DFT results

At the DFT-r2SCAN level, Pd6PtAu2 [C2/m, No. 12] shows a B0 of 185 GPa.
At the DFT-r2SCAN level, K2Tl2IrO6 [C2/m, No. 12] shows a B0 of 66 GPa.
At the DFT-r2SCAN level, Zn6VO4(PO4)3 [P1, No. 1] shows a B0 of 35 GPa.
According to DFT-r2SCAN, MgB9N [R-3m, No. 166] has a B0 of 216 GPa.